DFT results

## tetragonal ZnCs₃Cl₅ in I4/mcm, under uniaxial strain of +3% in the [110] direction
GGA-PBE results
remark: doubtful
hole effective mass m_h* harmonically averaged over directions: 2.275 m₀

## monoclinic AlIn₄N₂As₃ in C2
LAK results
remark: doubtful
hole effective mass m_h* harmonically averaged over directions: 0.103 m₀

## monoclinic Sr₄ICl₇ in Pm
vdW-DF-cx results
remark: doubtful
hole effective mass m_h* harmonically averaged over directions: 1.562 m₀

## trigonal Ga₃InAl₂As₆ in P31m, +1.6% (0001) biaxial strain
r²SCAN results
hole effective mass m_h* harmonically averaged over directions: 0.173 m₀
strain-induced change in total energy: 6.017 meV/atom
avg. in-plane stress (+ = tension): 2.474 GPa

## rhombohedral Al₂Mg₃O₆ in R3m, +1.6% (0001) biaxial strain
GGA-PBEsol results
remark: doubtful
hole effective mass m_h* harmonically averaged over directions: 2.406 m₀

## monoclinic Ga₂Al₂P₃As in Pm
GGA-PBE results
hole effective mass m_h* harmonically averaged over directions: 0.289 m₀

## LiCu7O4 in C2/m
PBE+D4 results
remark: doubtful
hole effective mass m_h* harmonically averaged over directions: 0.424 m₀

## orthorhombic AlB₇N₈ in Imm2, at 4 GPa
DFT-LDA results
remark: doubtful
hole effective mass m_h* harmonically averaged over directions: 1.293 m₀

## monoclinic Mo₂ZnCdO₈ in P2
GGA-PBEsol results
remark: doubtful
hole effective mass m_h* harmonically averaged over directions: 1.086 m₀

## TlI-type tin(II) sulfide
r2SCAN+rVV10 results
hole effective mass m_h* harmonically averaged over directions: 0.114 m₀
experiment: SnS (orthorhombic, Pnma): hole mass = 0.95 m_e (density-of-states)

## tetragonal TaK₂SbO₆ in P4/mmm
SCAN results
remark: doubtful
hole effective mass m_h* harmonically averaged over directions: 1.239 m₀

## BiSb₅Te₉, nanosheet, uniaxial strain of +2% in the sheet plane, transverse to the shortest primitive vector
GGA-PBE results
hole effective mass m_h* harmonically averaged over directions: 0.886 m₀
strain-induced change in total energy: 2.173 meV/atom
uniaxial stress (tension positive): 1.066 N/m